First-principles data

1. ordered GaTe0.5Se0.5 [P3m1], neutral V_Se (site 3 of 3), 36-site supercell, all Δμ = 0 relative to the elemental phases: LDA (remark: doubtful: it includes the strain energy of another functional's geometry) ΔE_f 3.3 eV
2. Sn3P4 [R-3m], neutral P-on-Sn antisite (3-fold site), 28-atom cell, Sn-rich: PET-OMAD-S (machine-learned potential) ΔE_f 0.6 eV
3. VFeIrRh [I-4m2], neutral Fe-on-Rh antisite, 32-atom cell, from the pure elements: GGA-PBEsol (remark: doubtful) ΔE_f 0.5 eV
4. Ge7C [Imm2], neutral Ge vacancy (site 1 of 7), 32-atom cell, Ge-rich: r²SCAN (remark: doubtful) ΔE_f 2.2 eV
5. TiNi3Si4 [Pm], neutral V_Si (site 3 of 4), 32-site supercell, all Δμ = 0 relative to the elemental phases: GGA-PBEsol ΔE_f 2.2 eV
6. Cd6HgSe7 [R3m], neutral Li_i, 42-site supercell, all Δμ = 0 relative to the elemental phases: r²SCAN ΔE_f -0.6 eV
7. ordered W0.5Mo0.5CuAl4 [P312], neutral V_Cu (next to 9 Al and 3 Mo), 36-site supercell, all Δμ = 0 relative to the elemental phases: GGA-PBEsol ΔE_f 1.3 eV
8. InAl7P5As3 [Cm], neutral Cu interstitial, 32-atom cell, from the pure elements: GGA-PBEsol ΔE_f 1.7 eV
9. MgY2HfO6 [R3], neutral Hf_i, 40-site supercell, all Δμ = 0 relative to the elemental phases: MACE-MPA-0 (machine-learned potential) (remark: doubtful) ΔE_f 4.7 eV
10. HgZn5Te6 [R3], neutral Zn_Te (site 2 of 4), 24-site supercell, all Δμ = 0 relative to the elemental phases: r2SCAN+D3(BJ) ΔE_f 4.1 eV
11. Sr2Rh5Zn5 [Pmmm], neutral Ar_i, 24-site supercell, all Δμ = 0 relative to the elemental phases: r²SCAN ΔE_f 4.4 eV
12. Sc3O [P6322], neutral N interstitial, 24-atom cell, O-rich: r²SCAN ΔE_f -3.6 eV
13. ScRhZn4 [F-43m], neutral Sc_Rh, 24-site supercell, all Δμ = 0 relative to the elemental phases: optB86b-vdW (remark: doubtful: it includes the strain energy of another functional's geometry) ΔE_f 1.8 eV
14. Pb7Se4Te3 [Immm], neutral Te_i, 28-site supercell, all Δμ = 0 relative to the elemental phases: r²SCAN (remark: doubtful: the cell, or its vacuum, may be too small for this result) ΔE_f 2.1 eV
15. WRh5 [P-62m], neutral W_Rh (next to 10 Rh and 2 W), supercell of 36 atoms, under rhodium-rich conditions: PET-OMAD-S (machine-learned potential) ΔE_f 0.6 eV
16. In5GaP2As4 [P3m1], neutral V_As (site 2 of 4), 48-site supercell, all Δμ = 0 relative to the elemental phases: r2SCAN+D3(BJ)-ATM (remark: doubtful: it includes the strain energy of another functional's geometry) ΔE_f 2.8 eV